First-principles data

Formula  Case  Theory  Remark  Result
Sc-substituted GaN in the layered hexagonal phase, kept flat, with Sc at 50% cation-site occupancy  film constrained in plane to the (0001) net of the wurtzite phase, equibiaxial strain 0%, alloy modeled by one Ga24Sc24N48 SQS  DFT (PBEsol)  not checked against measurements  a lattice parameter 3.380 Å; c-axis length 4.684 Å
wurtzite-type AlN with antimony substituted on 33.3% of the cation sites  zero pressure, one Al32Sb16N48 SQS  r2SCAN+rVV10  not checked against measurements  a lattice parameter 3.272 Å; c-axis length 5.341 Å
Hf0.5Zr0.5O2:Ba (Pca2₁, 3.12% cation-site substitution, 1.56% of O sites vacant for charge balance)  (111)-oriented film at 0% biaxial strain, single Zr16Hf15BaO63 special quasirandom structure  DFT (LDA)  not checked against measurements  a lattice parameter 5.216 Å; b lattice parameter 5.002 Å; c-axis length 5.036 Å
zb-AlN:Zn,Mo with Zn on 12.5% and Mo on 4.17% of cation sites  zero pressure, one Al40Zn6Mo2N48 SQS  r2SCAN+rVV10  not checked against measurements  a lattice parameter 4.410 Å
wurtzite GaN with 8.33% Be and 8.33% Ti on the cation sublattice  zero pressure, one Ga40Be4Ti4N48 SQS  hybrid DFT (HSE06)  not checked against measurements  a lattice parameter 3.168 Å; c-axis length 5.124 Å
wurtzite AlN with Zr on 6.25% of the cation sites and compensating vacancies on 2.08% of the cation sites  (0001) film at -2% biaxial strain, one quasi-random Al44Zr3N48 cell  DFT (PBEsol)  not checked against measurements  a lattice parameter 3.095 Å; c-axis length 5.034 Å
layered hexagonal (held flat) AlN with Gd on 8.33% of the cation sites  clamped to the wurtzite phase's (0001) plane at -1% biaxial strain, one quasi-random Al44Gd4N48 cell  DFT (PBEsol)  not checked against measurements  a lattice parameter 3.144 Å; c-axis length 4.607 Å
wurtzite-type GaN with lutetium substituted on 33.3% of the cation sites  (0001)-oriented film at 0% biaxial strain, single Ga32Lu16N48 special quasirandom structure  DFT (PBEsol)  not checked against measurements  a lattice parameter 3.359 Å; c-axis length 5.266 Å